Computed values

crystal, space group, case, theory, remark, result
hexagonal GST-147, "P-3m1, trigonal", "Ca_Sb center (site 2 of 2), 1/12 substitution", r²SCAN+rVV10, -, unit-cell parameter a 4.274 angstrom; c-axis length 24.06 angstrom; average bond length at the dopant site (6 nearest neighbors) 3.152 angstrom; volumetric strain based on volume per atom -0.128 %
Ga6AlSb7, P1, "Cd substituting for Ga (site 5 of 6), 1 in 12", SCAN+rVV10, doubtful: it includes the strain energy of another functional's geometry, substitutional energy 0.5 eV